Calculated properties

Crystal & Case & Method & Quadrupole coupling eQVzz/h of ⁶⁹Ga [MHz] & Field-gradient asymmetry η & Net spin on the atom (in its Voronoi cell) [electrons] & Net s spin on the atom (in its PAW sphere) [electrons] & Net p spin on the atom (in its PAW sphere) [electrons] & Net d spin on the atom (in its PAW sphere) [electrons] \\
\hline
wurtzite GaN & Mn–In defect pair (Mn_Ga–In_Ga), charge -1, spin 5/2, about Cs symmetry, nucleus: Ga with 4 N at 1.90 to 1.97 Å, 3.17 Å from the atom with the most spin & hybrid DFT (HSE06) & -13.4 & 0.38 & 0.007 & 0.002 & 0.003 & 0.002 \\